[RPBE//rev-vdW-DF2] HI adsorbed on ethylbenzene-precovered Mo(110) (1.7 PhEt/nm²), 1.75 nm² cell, PhEt: ethylbenzene (remark: the same calculation in rev-vdW-DF2 missed its lab check on clean surfaces; an adsorbed state may be short-lived; the search may have missed a lower arrangement of the layer; the clean surface's cell may differ in width): change in E_ads with respect to the pristine surface (positive = less strongly bound) = 0.31 eV
[optB88-vdW//rev-vdW-DF2] atomic hydrogen adsorbed on ruthenium (10-15) with CO preadsorbed at 5.9 per nm², periodic surface cell of 1.69 square nanometres (remark: the same calculation in rev-vdW-DF2 missed its lab check on clean surfaces; the clean surface's cell may differ in width): change in E_ads with respect to the pristine surface (positive = less strongly bound) = 0.00 eV